First-principles data

Within HSE06, Va_Al^{0} (site 2 of 3) in Al5GaP6 in R3, #146 (48-atom simulation cell) is found to have a theoretical max. energy gap near EF of 1.493 eV, a theoretical occupied-unoccupied gap of 0.807 eV, a total magnetization of the cell of 3 μ_B and a maximum local spin moment of 0.372 μ_B.

Within HSE06, GeSi2 in Amm2, #38 is found to have a theoretical max. energy gap near EF of 0.866 eV and a theoretical occupied-unoccupied gap of 0.866 eV.